{"compound": "Sr₂Cu(PO₄)₂", "space_group": "C2/m, #12", "system": "at T = 300 K", "method": "r2SCAN", "lattice thermal conductivity (a) [W/(m K)]": 3.1, "lattice thermal conductivity (b) [W/(m K)]": 3.3, "lattice thermal conductivity (c) [W/(m K)]": 2.5}
{"compound": "Cu2NiO3", "space_group": "Pmmn", "system": "at 600 K", "method": "r2SCAN+U", "lattice thermal conductivity [W/(m K)]": 8.7, "isotopically pure lattice thermal conductivity [W/(m K)]": 8.8, "lattice thermal conductivity in 100 nm grains [W/(m K)]": 5.4, "lattice thermal diffusivity [mm²/s]": 2.2, "isochoric heat capacity [MJ/(m³ K)]": 3.99, "heat capacity weighted anharmonic linewidth percent of frequency": 3.9}
{"compound": "CaGaO(BO3)", "space_group": "Ccc2", "system": "at 600 K", "method": "r2SCAN", "lattice thermal conductivity (a) [W/(m K)]": 1.9, "lattice thermal conductivity (b) [W/(m K)]": 1.7, "lattice thermal conductivity (c) [W/(m K)]": 2.2}
{"compound": "Cs₂Sr₂BiSb", "space_group": "P4mm, #99", "system": "at T = 300 K", "method": "r2SCAN+rVV10", "lattice thermal conductivity (a) [W/(m K)]": 1.0, "lattice thermal conductivity (b) [W/(m K)]": 1.0, "lattice thermal conductivity (c) [W/(m K)]": 0.59}
{"compound": "Rb₂Li₂GeO₄", "space_group": "P1̄, #2", "system": "at T = 300 K", "method": "r2SCAN", "lattice thermal conductivity (a) [W/(m K)]": 1.4, "lattice thermal conductivity (b) [W/(m K)]": 1.3, "lattice thermal conductivity (c) [W/(m K)]": 1.1}
{"compound": "Ca₃AlP₃", "space_group": "Pnma, #62", "system": "at T = 300 K", "method": "r2SCAN", "lattice thermal conductivity (a) [W/(m K)]": 2.2, "lattice thermal conductivity (b) [W/(m K)]": 5.2, "lattice thermal conductivity (c) [W/(m K)]": 2.4}
{"compound": "CuAl2-type FeGe₂", "system": "at T = 600 K", "method": "r2SCAN", "remark": "metallic, and in good metals electrons carry most of the heat; by PBEsol, their part is 16 W/(m K) at 300 K; the lattice part leaves out scattering by electrons, so may be too high", "lattice thermal conductivity (a) [W/(m K)]": 3.8, "lattice thermal conductivity (b) [W/(m K)]": 3.8, "lattice thermal conductivity (c) [W/(m K)]": 4.3}
{"compound": "Na5Eu4Si4O16F", "space_group": "I-4", "system": "at 300 K", "method": "r2SCAN", "lattice thermal conductivity [W/(m K)]": 1.0, "isotopically pure lattice thermal conductivity [W/(m K)]": 1.0, "lattice thermal conductivity in 100 nm grains [W/(m K)]": 0.98, "lattice thermal diffusivity [mm²/s]": 0.41, "isochoric heat capacity [MJ/(m³ K)]": 2.48, "heat capacity weighted anharmonic linewidth percent of frequency": 5.5}
{"compound": "MgPdO₃", "space_group": "R3c, #161", "system": "at T = 300 K", "method": "r2SCAN", "lattice thermal conductivity [W/(m K)]": 37, "isotopically pure lattice thermal conductivity [W/(m K)]": 39, "lattice thermal conductivity in 100 nm grains [W/(m K)]": 17, "lattice thermal diffusivity [mm²/s]": 13, "isochoric heat capacity [MJ/(m³ K)]": 2.90, "heat capacity weighted anharmonic linewidth percent of frequency": 0.55}
{"compound": "La₂Be₂O₅", "space_group": "C2/c, #15", "system": "at T = 600 K", "method": "r2SCAN", "lattice thermal conductivity (a) [W/(m K)]": 1.9, "lattice thermal conductivity (b) [W/(m K)]": 1.8, "lattice thermal conductivity (c) [W/(m K)]": 1.9}
{"compound": "SmPS₄", "space_group": "I4₁/acd, #142", "system": "at T = 300 K", "method": "r2SCAN", "lattice thermal conductivity (a) [W/(m K)]": 1.9, "lattice thermal conductivity (b) [W/(m K)]": 1.9, "lattice thermal conductivity (c) [W/(m K)]": 2.1}
{"compound": "VP2O7", "space_group": "C2/c", "system": "at 300 K", "method": "r2SCAN+U", "lattice thermal conductivity [W/(m K)]": 7.4, "isotopically pure lattice thermal conductivity [W/(m K)]": 7.4, "lattice thermal conductivity in 100 nm grains [W/(m K)]": 5.0, "lattice thermal diffusivity [mm²/s]": 3.4, "isochoric heat capacity [MJ/(m³ K)]": 2.14, "heat capacity weighted anharmonic linewidth percent of frequency": 1.3}
{"compound": "Al5As3Se3", "space_group": "Pmm2", "system": "at 600 K", "method": "r2SCAN", "lattice thermal conductivity [W/(m K)]": 7.1, "isotopically pure lattice thermal conductivity [W/(m K)]": 7.3, "lattice thermal conductivity in 100 nm grains [W/(m K)]": 4.5, "lattice thermal diffusivity [mm²/s]": 4.3, "isochoric heat capacity [MJ/(m³ K)]": 1.67, "heat capacity weighted anharmonic linewidth percent of frequency": 1.2}
{"compound": "Sr₂TbCu₂GaO₇", "space_group": "Ima2, #46", "system": "at T = 300 K", "method": "r2SCAN", "lattice thermal conductivity (a) [W/(m K)]": 2.2, "lattice thermal conductivity (b) [W/(m K)]": 3.3, "lattice thermal conductivity (c) [W/(m K)]": 4.0}
{"compound": "Ca₂MgO₃", "space_group": "P3̄m1, #164", "system": "at T = 600 K", "method": "r2SCAN", "lattice thermal conductivity [W/(m K)]": 5.1, "isotopically pure lattice thermal conductivity [W/(m K)]": 5.1, "lattice thermal conductivity in 100 nm grains [W/(m K)]": 4.4, "lattice thermal diffusivity [mm²/s]": 1.6, "isochoric heat capacity [MJ/(m³ K)]": 3.21, "heat capacity weighted anharmonic linewidth percent of frequency": 5.3}
{"compound": "Rb2K2HgSb2", "space_group": "R-3m", "system": "at 300 K", "method": "r2SCAN+rVV10", "lattice thermal conductivity (a) [W/(m K)]": 0.82, "lattice thermal conductivity (b) [W/(m K)]": 0.82, "lattice thermal conductivity (c) [W/(m K)]": 0.78}
{"compound": "BeSiSb₂", "space_group": "I4̄2d, #122", "system": "at T = 600 K", "method": "r2SCAN+rVV10", "lattice thermal conductivity [W/(m K)]": 33, "isotopically pure lattice thermal conductivity [W/(m K)]": 34, "lattice thermal conductivity in 100 nm grains [W/(m K)]": 13, "lattice thermal diffusivity [mm²/s]": 20, "isochoric heat capacity [MJ/(m³ K)]": 1.63, "heat capacity weighted anharmonic linewidth percent of frequency": 0.59}
{"compound": "LiGaGeO4", "space_group": "R-3", "system": "at 300 K", "method": "r2SCAN", "lattice thermal conductivity (a) [W/(m K)]": 6.0, "lattice thermal conductivity (b) [W/(m K)]": 6.0, "lattice thermal conductivity (c) [W/(m K)]": 8.7}
{"compound": "CsPrHgSe₃", "space_group": "Cmcm, #63", "system": "at T = 300 K", "method": "r2SCAN+rVV10", "lattice thermal conductivity (a) [W/(m K)]": 1.3, "lattice thermal conductivity (b) [W/(m K)]": 0.41, "lattice thermal conductivity (c) [W/(m K)]": 0.91}
{"compound": "CuMnIn₄S₈", "space_group": "R3m, #160", "system": "at T = 300 K", "method": "r2SCAN", "remark": "metallic, and in good metals electrons carry most of the heat; the lattice part leaves out scattering by electrons, so may be too high", "lattice thermal conductivity [W/(m K)]": 3.4, "isotopically pure lattice thermal conductivity [W/(m K)]": 3.4, "lattice thermal conductivity in 100 nm grains [W/(m K)]": 2.0, "lattice thermal diffusivity [mm²/s]": 1.9, "isochoric heat capacity [MJ/(m³ K)]": 1.79, "heat capacity weighted anharmonic linewidth percent of frequency": 3.0}
{"compound": "BaSr₂In₆O₁₂", "space_group": "P6̄, #174", "system": "at T = 600 K", "method": "r2SCAN", "lattice thermal conductivity [W/(m K)]": 2.6, "isotopically pure lattice thermal conductivity [W/(m K)]": 2.6, "lattice thermal conductivity in 100 nm grains [W/(m K)]": 2.2, "lattice thermal diffusivity [mm²/s]": 0.90, "isochoric heat capacity [MJ/(m³ K)]": 2.88, "heat capacity weighted anharmonic linewidth percent of frequency": 5.5}
{"compound": "ZnInGaSe₂S₂", "space_group": "C2, #5", "system": "at T = 600 K", "method": "r2SCAN", "lattice thermal conductivity (a) [W/(m K)]": 3.2, "lattice thermal conductivity (b) [W/(m K)]": 4.2, "lattice thermal conductivity (c) [W/(m K)]": 3.3}
{"compound": "atokite (Pd₃Sn)", "system": "at T = 300 K", "method": "r2SCAN", "remark": "metallic, and in good metals electrons carry most of the heat; the lattice part leaves out scattering by electrons, so may be too high", "lattice thermal conductivity [W/(m K)]": 3.6, "isotopically pure lattice thermal conductivity [W/(m K)]": 3.6, "lattice thermal conductivity in 100 nm grains [W/(m K)]": 3.1, "lattice thermal diffusivity [mm²/s]": 1.4, "isochoric heat capacity [MJ/(m³ K)]": 2.50, "heat capacity weighted anharmonic linewidth percent of frequency": 3.8}
{"compound": "SnPO₃F", "space_group": "P2₁/c, #14", "system": "at T = 300 K", "method": "r2SCAN+rVV10", "lattice thermal conductivity [W/(m K)]": 1.4, "isotopically pure lattice thermal conductivity [W/(m K)]": 1.4, "lattice thermal conductivity in 100 nm grains [W/(m K)]": 1.1, "lattice thermal diffusivity [mm²/s]": 0.69, "isochoric heat capacity [MJ/(m³ K)]": 2.00, "heat capacity weighted anharmonic linewidth percent of frequency": 2.8}
{"compound": "Ga4Al2O9", "space_group": "P-3c1", "system": "at 300 K", "method": "r2SCAN", "lattice thermal conductivity (a) [W/(m K)]": 11, "lattice thermal conductivity (b) [W/(m K)]": 11, "lattice thermal conductivity (c) [W/(m K)]": 15}
{"compound": "Ba₂CaAl₂P₄", "space_group": "C2/m, #12", "system": "at T = 600 K", "method": "r2SCAN+rVV10", "lattice thermal conductivity [W/(m K)]": 1.9, "isotopically pure lattice thermal conductivity [W/(m K)]": 1.9, "lattice thermal conductivity in 100 nm grains [W/(m K)]": 1.5, "lattice thermal diffusivity [mm²/s]": 1.2, "isochoric heat capacity [MJ/(m³ K)]": 1.63, "heat capacity weighted anharmonic linewidth percent of frequency": 2.9}
{"compound": "ordered CdSnSb₁.₅As₀.₅", "space_group": "C2, #5", "system": "at T = 300 K", "method": "r2SCAN+rVV10", "lattice thermal conductivity [W/(m K)]": 4.4, "isotopically pure lattice thermal conductivity [W/(m K)]": 4.4, "lattice thermal conductivity in 100 nm grains [W/(m K)]": 2.1, "lattice thermal diffusivity [mm²/s]": 3.6, "isochoric heat capacity [MJ/(m³ K)]": 1.22, "heat capacity weighted anharmonic linewidth percent of frequency": 2.0}
{"compound": "langasite-type Sr₃Fe₃NbSi₂O₁₄", "system": "at T = 300 K", "method": "r2SCAN+U", "lattice thermal conductivity [W/(m K)]": 1.3, "isotopically pure lattice thermal conductivity [W/(m K)]": 1.3, "lattice thermal conductivity in 100 nm grains [W/(m K)]": 1.3, "lattice thermal diffusivity [mm²/s]": 0.58, "isochoric heat capacity [MJ/(m³ K)]": 2.28, "heat capacity weighted anharmonic linewidth percent of frequency": 4.7}
{"compound": "Y3AgGeS7", "space_group": "P63", "system": "at 600 K", "method": "r2SCAN", "lattice thermal conductivity (a) [W/(m K)]": 0.70, "lattice thermal conductivity (b) [W/(m K)]": 0.70, "lattice thermal conductivity (c) [W/(m K)]": 1.0}
{"compound": "Ca₂TiSn₂O₈", "space_group": "C2/m, #12", "system": "at T = 300 K", "method": "r2SCAN", "lattice thermal conductivity [W/(m K)]": 7.1, "isotopically pure lattice thermal conductivity [W/(m K)]": 7.2, "lattice thermal conductivity in 100 nm grains [W/(m K)]": 4.4, "lattice thermal diffusivity [mm²/s]": 3.0, "isochoric heat capacity [MJ/(m³ K)]": 2.41, "heat capacity weighted anharmonic linewidth percent of frequency": 2.3}
{"compound": "Y₃MnInS₇", "space_group": "P6₃, #173", "system": "at T = 300 K", "method": "r2SCAN", "lattice thermal conductivity (a) [W/(m K)]": 1.0, "lattice thermal conductivity (b) [W/(m K)]": 1.0, "lattice thermal conductivity (c) [W/(m K)]": 1.6}
{"compound": "Ca₄MgSi₂N₆", "space_group": "Fddd, #70", "system": "at T = 300 K", "method": "r2SCAN", "lattice thermal conductivity [W/(m K)]": 3.6, "isotopically pure lattice thermal conductivity [W/(m K)]": 3.7, "lattice thermal conductivity in 100 nm grains [W/(m K)]": 3.2, "lattice thermal diffusivity [mm²/s]": 1.6, "isochoric heat capacity [MJ/(m³ K)]": 2.23, "heat capacity weighted anharmonic linewidth percent of frequency": 2.3}